First-principles data

diantimony tritelluride, tellurium recoil atom, tetradymite structure, bonded to 3 Sb, 140-atom cell at 0 K, at r2SCAN+rVV10's lattice, kicked along [0.09 0.91 -1 0.08], 16° from pointing at a bonded neighbour, on a line that passes 0.8 Å from the Sb atom 2.9 Å ahead, one trajectory after a recoil of 17.2 eV / r²SCAN molecular dynamics / E_pot(t = 880.59 fs) − E_pot(perfect crystal): 5.06 eV
gallium(III) antimonide [F-43m, No. 216], gallium recoil atom, bonded to 4 Sb, 144-atom cell at 0 K, kicked about 3° off [100], 53° from pointing at a bonded neighbour, on a line that passes 2.0 Å from the Sb atom 4.7 Å ahead, one trajectory after a recoil of 13.1 eV / r²SCAN molecular dynamics / E_pot(t = 655.84 fs) − E_pot(perfect crystal): 8.53 eV / E_pot(t = 978.34 fs) − E_pot(perfect crystal): 7.23 eV / E_pot(t = 1465.84 fs) − E_pot(perfect crystal): 4.46 eV
aluminium antimonide [F-43m, No. 216], antimony recoil atom, bonded to 4 Al, 144-atom cell at 0 K, kicked about 3° off [-1-1-1], 3° from pointing at a bonded neighbour, on a line that passes 0.1 Å from the Al atom 2.7 Å ahead, one trajectory after a recoil of 10.9 eV / r²SCAN (remark: not checked against measurements) / trajectory maximum of E_pot − E_pot(perfect crystal): 9.06 eV
indium gallium zinc oxide, oxygen recoil atom, layered, Ga/Zn-ordered structure, axes b < a < c, bonded to 2 Ga and 2 Zn, 182-atom cell at 0 K, kicked about 3° off the line of one of its bonds, towards that neighbour, 3° from pointing at a bonded neighbour, 82° from the c axis, on a line that passes 0.1 Å from the Ga atom 1.9 Å ahead, one trajectory after a recoil of 35.7 eV / RPBE on r²SCAN geometries (remark: not checked against measurements; may be off, as a trajectory didn't conserve energy well) / trajectory maximum of E_pot − E_pot(perfect crystal): 29.23 eV
moly disulfide, sulfur recoil atom, 2H polytype, bonded to 3 Mo, 150-atom cell at 0 K, at r2SCAN+rVV10's lattice, kicked along [0.7 0.3 -1 0.48], 31° from pointing at a bonded neighbour, on a line that passes 0.8 Å from the S atom 4.4 Å ahead, one trajectory after a recoil of 51.4 eV / RPBE on r²SCAN geometries (remark: not checked against measurements) / trajectory maximum of E_pot − E_pot(perfect crystal): 36.75 eV
aluminium arsenide [F-43m, No. 216], aluminum recoil atom, bonded to 4 As, 144-atom cell at 0 K, kicked along [0.34 0.92 -1], 49° from pointing at a bonded neighbour, on a line that passes 1.0 Å from the Al atom 3.9 Å ahead, one trajectory after a recoil of 9.95 eV / r²SCAN molecular dynamics / E_pot(t = 407.08 fs) − E_pot(perfect crystal): 6.93 eV / E_pot(t = 606.74 fs) − E_pot(perfect crystal): 6.90 eV
aluminium trifluoride, fluorine recoil atom, α-AlF3 structure, bonded to 2 Al, 176-atom cell at 0 K, kicked about 3° off the line of one of its bonds, away from that neighbour, 29° from pointing at a bonded neighbour, 57° from the c axis, on a line that passes 0.8 Å from the F atom 5.0 Å ahead, one trajectory after a recoil of 39.1 eV / RPBE on r²SCAN geometries (remark: not checked against measurements) / trajectory maximum of E_pot − E_pot(perfect crystal): 27.28 eV
disilicon dinitride oxide, nitrogen recoil atom, sinoite structure, axes c < b < a, bonded to 3 Si, 200-atom cell at 0 K, kicked about 3° off [010], 26° from pointing at a bonded neighbour, on a line that passes 0.6 Å from the N atom 2.8 Å ahead, one trajectory after a recoil of 27.1 eV / RPBE on r²SCAN geometries (remark: not checked against measurements) / trajectory maximum of E_pot − E_pot(perfect crystal): 19.06 eV
gallium mononitride [P63mc, No. 186], gallium recoil atom, wurtzite structure, bonded to 4 N, 192-atom cell at 0 K, kicked along [0.91 -0.22 -0.69 -1], 48° from pointing at a bonded neighbour, on a line that passes 0.9 Å from the N atom 4.5 Å ahead, one trajectory after a recoil of 29.7 eV / HSE06 on r²SCAN geometries (remark: not checked against measurements) / trajectory maximum of E_pot − E_pot(perfect crystal): 23.36 eV
boron nitride [F-43m, No. 216], boron recoil atom, bonded to 4 N, 184-atom cell at 0 K, kicked along [0.34 0.92 -1], 49° from pointing at a bonded neighbour, on a line that passes 0.6 Å from the B atom 2.5 Å ahead, one trajectory after a recoil of 74 eV / RPBE on r²SCAN geometries (remark: not checked against measurements) / trajectory maximum of E_pot − E_pot(perfect crystal): 54.14 eV
indium monophosphide [F-43m, No. 216], indium recoil atom, bonded to 4 P, 144-atom cell at 0 K, kicked along [0.27 -0.77 1], 48° from pointing at a bonded neighbour, on a line that passes 1.0 Å from the In atom 4.0 Å ahead, one trajectory after a recoil of 15.7 eV / PBEsol on r²SCAN geometries (remark: not checked against measurements) / trajectory maximum of E_pot − E_pot(perfect crystal): 10.76 eV
WSe2, recoiling W atom, 2H polytype, bonded to 6 Se, 150-atom cell at 0 K, at r2SCAN+rVV10's lattice, kicked about 3° off [10-10], 65° from pointing at a bonded neighbour, on a line that passes 1.5 Å from the W atom 2.9 Å ahead, one trajectory after a recoil of 29.7 eV / RPBE on r²SCAN geometries (remark: not checked against measurements) / trajectory maximum of E_pot − E_pot(perfect crystal): 24.22 eV
silicon(IV) oxide, silicon recoil atom, α-quartz structure, bonded to 4 O, 180-atom cell at 0 K, kicked along [-0.06 -0.94 1 0.29], 48° from pointing at a bonded neighbour, on a line that passes 1.2 Å from the O atom 1.1 Å ahead, one trajectory after a recoil of 35.7 eV / r²SCAN molecular dynamics / E_pot(t = 3.59 fs) − E_pot(perfect crystal): 6.19 eV / E_pot(t = 5.07 fs) − E_pot(perfect crystal): 9.15 eV / E_pot(t = 7.46 fs) − E_pot(perfect crystal): 11.28 eV / E_pot(t = 11.05 fs) − E_pot(perfect crystal): 13.77 eV / E_pot(t = 17.09 fs) − E_pot(perfect crystal): 17.85 eV / E_pot(t = 25.19 fs) − E_pot(perfect crystal): 21.51 eV